Simulation summary

Q: What does DFT (r2SCAN) give for In₄Pd₃Ru [P4/mmm]?
A: The distance between the nearest ruthenium and indium atoms is 2.77 Å and the distance between the nearest palladium and indium atoms is 2.82 Å.

Q: What does DFT (r2SCAN) give for AlGa₂V₈ [C2/m]?
A: The total magnetic moment per atom is 0.00 μB per atom.

Task: estimate the DFT (r2SCAN) result for CuAgSn [Immm].
Answer: Sn 5p orbital occupancy per atom 2.9 and normalized first moment of the occupied Sn 5p projected density of states about E_F -3.38 eV

Q: What does r2SCAN+U give for MnHfV2O6 [P1]?
A: The absolute value of the spin moment μ_S at the Mn site (SOC included) is 4.15 μ_B, the absolute value of the spin moment μ_S at the V site (SOC included) is 1.51 μ_B and the net spin magnetisation including spin-orbit coupling is 1.00 μB per formula unit.